DFT results

CuBF4 [I-4] by r²SCAN -> E_f -2.37 eV/atom